When Cr substituting for Si in C54 TiSi2 (space group Fddd) (1 in 24) is calculated with r2SCAN, the lattice parameter a is 4.781 Å, the unit-cell parameter b is 8.199 Å, the length of lattice vector c is 8.557 Å, the average distance from the dopant site to its 10 nearest neighbors is 2.631 Å and the per-atom volume change ΔV/V_0 is 0.146 %. We ran r2SCAN on a vanadium-on-Mo substitution in Ta₃W₃Mo (space group R3m) (1 in 4) and found that its lattice parameter a is 4.527 Å, its length of lattice vector c is 19.53 Å, its average distance from the dopant site to its 14 nearest neighbors is 2.956 Å and its per-atom volume change ΔV/V_0 is -0.418 %. We ran r2SCAN on a Re-on-Ga substitution (Re_Ga) in indium gallium zinc oxide (space group R3m) (1 in 4) and found that its lattice parameter a is 3.357 Å, its length of lattice vector c is 25.78 Å, its average distance from the dopant site to its 5 nearest neighbors is 2.052 Å and its per-atom volume change ΔV/V_0 is 2.353 %. When a Cl-on-S substitution (Cl_S) (site 1 of 4) in TaSn₃S₈ (space group P2/m) (1 in 16) is calculated with r2SCAN+D3(BJ), the lattice parameter a is 6.468 Å, the unit-cell parameter b is 3.608 Å, the length of lattice vector c is 11.66 Å, the average distance from the dopant site to its 3 nearest neighbors is 2.741 Å and the per-atom volume change ΔV/V_0 is 0.675 %. We ran PBEsol on In substituting for Sn in Li2SnI4 (space group P-1) (1 in 5) and found that its lattice parameter a is 4.367 Å, its unit-cell parameter b is 7.325 Å, its length of lattice vector c is 8.148 Å, its average distance from the dopant site to its 6 nearest neighbors is 3.130 Å and its per-atom volume change ΔV/V_0 is -0.814 %. When a Zn-on-In substitution (Zn_In) (site 5 of 5) in In₅Ga₃Se₈ (space group P3m1) (1 in 15) is calculated with r2SCAN+D3(BJ), the lattice parameter a is 3.922 Å, the length of lattice vector c is 32.66 Å, the average distance from the dopant site to its 4 nearest neighbors is 2.482 Å and the per-atom volume change ΔV/V_0 is -1.488 %. We ran r2SCAN on a vanadium-on-Ti substitution in MoSi2-type Ti₂Pd (space group I4/mmm) (10% V) and found that its lattice parameter a is 3.090 Å, its length of lattice vector c is 9.882 Å, its average distance from the dopant site to its 14 nearest neighbors is 2.906 Å and its per-atom volume change ΔV/V_0 is -1.273 %. We ran r2SCAN on a Si-on-Ga substitution (Si_Ga) in Rh₇Ga (space group Fm3̄m) (1 in 4) and found that its lattice parameter a is 7.587 Å, its average distance from the dopant site to its 12 nearest neighbors is 2.656 Å and its per-atom volume change ΔV/V_0 is -0.407 %. When LaIr₂GeSi (space group I4mm) is calculated with r2SCAN, the lattice parameter a is 4.159 Å, the length of lattice vector c is 10.51 Å, the D_calc is 11.41 g/cc, the average nearest-neighbor distance is 2.575 Å and the separation of the closest pair of atoms is 2.387 Å. When Mo substituting for Ga in chalcopyrite CuGaSe2 (space group I-42d) (25% Mo) is calculated with r2SCAN, the lattice parameter a is 5.604 Å, the length of lattice vector c is 11.22 Å, the average distance from the dopant site to its 4 nearest neighbors is 2.445 Å and the per-atom volume change ΔV/V_0 is 0.812 %. We ran r2SCAN on an O-on-N substitution (O_N) (site 4 of 4) in TaNb₆C₃N₄ (space group Cm) (1 in 12) and found that its lattice parameter a is 7.717 Å, its unit-cell parameter b is 2.997 Å, its length of lattice vector c is 13.48 Å, its average distance from the dopant site to its 6 nearest neighbors is 2.278 Å and its per-atom volume change ΔV/V_0 is 0.032 %. We ran r2SCAN on W₂RhCo (space group I4/mmm) and found that its lattice parameter a is 3.795 Å and its length of lattice vector c is 7.660 Å. When a Sr-on-K substitution (Sr_K) in scheelite-type potassium tetraoxoruthenate(VII) (1 in 4) is calculated with r2SCAN, the lattice parameter a is 5.537 Å, the length of lattice vector c is 12.49 Å, the average distance from the dopant site to its 8 nearest neighbors is 2.634 Å and the per-atom volume change ΔV/V_0 is -4.735 %. When a B-on-N substitution (B_N) in Zr₆CN (space group P3̄1c) (1 in 4) is calculated with r2SCAN, the lattice parameter a is 5.731 Å, the length of lattice vector c is 10.65 Å, the average distance from the dopant site to its 6 nearest neighbors is 2.373 Å and the per-atom volume change ΔV/V_0 is 1.185 %. When P substituting for S (site 1 of 3) in Ag2CdGeS4 (space group Pmn21) (1 in 16) is calculated with r2SCAN, the lattice parameter a is 7.712 Å, the unit-cell parameter b is 7.136 Å, the length of lattice vector c is 6.671 Å, the average distance from the dopant site to its 4 nearest neighbors is 2.409 Å and the per-atom volume change ΔV/V_0 is -0.201 %. When an Al-on-Hg substitution (Al_Hg) (site 2 of 2) in Hg₃ZnSe₄ (space group I4̄2m) (1 in 12) is calculated with r2SCAN, the lattice parameter a is 6.055 Å, the length of lattice vector c is 11.99 Å, the average distance from the dopant site to its 4 nearest neighbors is 2.433 Å and the per-atom volume change ΔV/V_0 is -0.596 %. When Chinese purple (space group I4/mmm) is calculated with r2SCAN, the lattice parameter a is 7.116 Å and the length of lattice vector c is 10.97 Å. When Rh₃NiGa₂ (space group P4/mmm) is calculated with r2SCAN, the lattice parameter a is 2.989 Å, the length of lattice vector c is 8.840 Å, the D_calc is 10.65 g/cc, the average nearest-neighbor distance is 2.565 Å and the separation of the closest pair of atoms is 2.552 Å. When In2Al3P5 (space group C2) is calculated with r2SCAN, the lattice parameter a is 12.59 Å, the unit-cell parameter b is 5.646 Å and the length of lattice vector c is 8.902 Å. When a (100) slab of AuCu₂In₄ (about 11 Å thick (on the ordered crystal's own axes)) is calculated with PBEsol, the lattice parameter a is 4.294 Å, the unit-cell parameter b is 9.226 Å, the average nearest-neighbor distance is 2.632 Å and the separation of the outermost nuclei along the surface normal is 9.977 Å. When a Ta-on-Po substitution (Ta_Po) in Cs₂PoI₆ (space group Fm3̄m) (1 in 4) is calculated with r2SCAN, the lattice parameter a is 11.94 Å, the average distance from the dopant site to its 6 nearest neighbors is 2.804 Å and the per-atom volume change ΔV/V_0 is -1.611 %. When a Hf-on-Y substitution (Hf_Y) in Y₂IrNi (space group Fm3̄m) (1 in 16) is calculated with r2SCAN, the lattice parameter a is 6.772 Å, the average distance from the dopant site to its 8 nearest neighbors is 2.761 Å and the per-atom volume change ΔV/V_0 is -0.870 %. When Mn₃Ga₄ (space group R3̄m) is calculated with r2SCAN, the lattice parameter a is 4.221 Å, the length of lattice vector c is 19.91 Å, the D_calc is 7.193 g/cc, the average nearest-neighbor distance is 2.515 Å and the separation of the closest pair of atoms is 2.473 Å. We ran HSE06 on a Cl-on-O substitution (Cl_O) (5-fold site) in Sr₂MgTeO₆ (space group C2/m) (1 in 24) and found that its lattice parameter a is 9.968 Å, its unit-cell parameter b is 5.618 Å, its length of lattice vector c is 5.657 Å, its average distance from the dopant site to its 2 nearest neighbors is 2.423 Å and its per-atom volume change ΔV/V_0 is 5.363 %.